{"formula": "NbSTe", "sg": "P-6m2", "case": "strained +3.6% in shear between [1-100] and [0001]", "xc": "optB88-vdW", "electronic DOS in a window of about ±0.2 eV centered on the Fermi energy [states/eV per atom]": 1.106}
{"formula": "HAuO2", "sg": "Pnnm", "case": "at 10 GPa", "xc": "revPBE+D3(BJ)", "electronic DOS in a window of about ±0.2 eV centered on the Fermi energy [states/eV per atom]": 0.389}
{"formula": "Sn2PbSi", "sg": "P-4m2", "xc": "r²SCAN", "electronic DOS in a window of about ±0.2 eV centered on the Fermi energy [states/eV per atom]": 0.079}
{"formula": "VSSe", "sg": "P-6m2", "xc": "GGA-PBE", "electronic DOS in a window of about ±0.2 eV centered on the Fermi energy [states/eV per atom]": 0.532, "spin polarization near the Fermi level [%]": -35.69, "highest spin moment of any atom [μB]": 1.011}
{"formula": "Nb2VRe", "sg": "P2/m", "case": "+2% uniaxial strain along [010], other dimensions held", "xc": "GGA-PBE", "electronic DOS in a window of about ±0.2 eV centered on the Fermi energy [states/eV per atom]": 0.769, "average vF [10⁵ m/s]": 4.946}
{"formula": "body-centered cubic titanium", "case": "at 10 GPa", "xc": "r²SCAN", "electronic DOS in a window of about ±0.2 eV centered on the Fermi energy [states/eV per atom]": 1.962, "average vF [10⁵ m/s]": 3.329}
{"formula": "Fe3Co", "sg": "P4/mmm", "case": "biaxial ε∥ = +1.5%, (001) plane", "xc": "GGA-PBE", "electronic DOS in a window of about ±0.2 eV centered on the Fermi energy [states/eV per atom]": 0.547, "average vF [10⁵ m/s]": 3.711, "spin polarization near the Fermi level [%]": -14.86, "highest spin moment of any atom [μB]": 2.625}
{"formula": "PdPb2", "sg": "I4/mcm", "case": "at 0.5 GPa", "xc": "GGA-PBE", "electronic DOS in a window of about ±0.2 eV centered on the Fermi energy [states/eV per atom]": 0.485}
{"formula": "Bi2Sn2Ni3", "sg": "Cm", "case": "uniaxial [100] strain of -1%", "xc": "GGA-PBE", "electronic DOS in a window of about ±0.2 eV centered on the Fermi energy [states/eV per atom]": 0.511, "energy relative to the unstrained structure [meV per atom]": 0.698, "σ (uniaxial, tension positive) [GPa]": -1.022}
{"formula": "Al2HgCSi", "sg": "P3m1", "case": "at 3 GPa", "xc": "GGA-PBE", "remark": "doubtful", "electronic DOS in a window of about ±0.2 eV centered on the Fermi energy [states/eV per atom]": 0.357}
{"formula": "SnVS4", "sg": "Cmmm", "case": "at 1 GPa", "xc": "MS2", "electronic DOS in a window of about ±0.2 eV centered on the Fermi energy [states/eV per atom]": 0.247, "spin polarization near the Fermi level [%]": 65.48, "highest spin moment of any atom [μB]": 1.286}
{"formula": "Co3Cr3Ge2", "sg": "P-6m2", "xc": "GGA-PBE", "electronic DOS in a window of about ±0.2 eV centered on the Fermi energy [states/eV per atom]": 1.175}
{"formula": "TaNbC2", "sg": "P-6m2", "case": "-1.6% biaxial strain in the (0001) plane", "xc": "GGA-PBE", "electronic DOS in a window of about ±0.2 eV centered on the Fermi energy [states/eV per atom]": 0.791, "average vF [10⁵ m/s]": 3.472, "energy relative to the unstrained structure [meV per atom]": 11.86, "⟨σ∥⟩ (tension positive) [GPa]": -10.29}
{"formula": "NbSiC2", "sg": "P63mc", "xc": "GGA-PBEsol", "electronic DOS in a window of about ±0.2 eV centered on the Fermi energy [states/eV per atom]": 0.402, "G_VRH [GPa]": 81.67, "VRH-averaged elastic modulus E [GPa]": 215.7, "C11 [GPa]": 361.4, "C12 [GPa]": 116.4, "C13 [GPa]": 113.5}
{"formula": "NiPdGe", "sg": "P3m1", "case": "biaxial ε∥ = +1.6%, (0001) plane", "xc": "GGA-PBE", "electronic DOS in a window of about ±0.2 eV centered on the Fermi energy [states/eV per atom]": 0.569, "energy relative to the unstrained structure [meV per atom]": 3.172, "⟨σ∥⟩ (tension positive) [GPa]": 2.009}
{"formula": "Nb2SeS", "sg": "P-6m2", "xc": "GGA-PBEsol", "electronic DOS in a window of about ±0.2 eV centered on the Fermi energy [states/eV per atom]": 0.716, "average vF [10⁵ m/s]": 4.672}
{"formula": "Cu3Al5", "sg": "Pm", "case": "+2% uniaxial strain along [100]", "xc": "GGA-PBEsol", "electronic DOS in a window of about ±0.2 eV centered on the Fermi energy [states/eV per atom]": 0.316}
{"formula": "niobium metal (Nb)", "case": "at 5 GPa", "xc": "GGA-PBE", "electronic DOS in a window of about ±0.2 eV centered on the Fermi energy [states/eV per atom]": 1.503, "average vF [10⁵ m/s]": 5.660}
{"formula": "1T-nickel ditelluride", "case": "biaxial ε∥ = -1%, (0001) plane", "xc": "PBE+D3(BJ)", "remark": "doubtful: the average over energy may be far from the value at the Fermi level itself, and can even change the other way", "electronic DOS in a window of about ±0.2 eV centered on the Fermi energy [states/eV per atom]": 0.534}
{"formula": "Sn2CoMn", "sg": "Fm-3m", "case": "biaxial ε∥ = -0.8%, (111) plane", "xc": "LAK", "remark": "not the ground state", "electronic DOS in a window of about ±0.2 eV centered on the Fermi energy [states/eV per atom]": 0.826, "average vF [10⁵ m/s]": 3.568, "spin polarization near the Fermi level [%]": -51.28, "highest spin moment of any atom [μB]": 3.593}
{"formula": "rhombohedral elemental antimony", "sg": "R-3m", "xc": "PBEsol+D3(BJ)", "remark": "doubtful", "electronic DOS in a window of about ±0.2 eV centered on the Fermi energy [states/eV per atom]": 0.110, "ΔE relative to Pm-3m [meV per atom]": -34.11}
{"formula": "Mo2SrBaO6", "sg": "P4/mmm", "case": "(001) in-plane biaxial strain of -3.6%, no out-of-plane cell relaxation", "xc": "SCAN", "electronic DOS in a window of about ±0.2 eV centered on the Fermi energy [states/eV per atom]": 0.314}
{"formula": "GaFe3O", "sg": "Pm-3m", "xc": "GGA-PBEsol", "remark": "doubtful", "electronic DOS in a window of about ±0.2 eV centered on the Fermi energy [states/eV per atom]": 0.794}
{"formula": "NbHf2O6", "sg": "P-3m1", "case": "uniaxial [0001] strain of -3.6%", "xc": "GGA-PBEsol", "remark": "doubtful: the average over energy may be far from the value at the Fermi level itself, and can even change the other way", "electronic DOS in a window of about ±0.2 eV centered on the Fermi energy [states/eV per atom]": 0.715}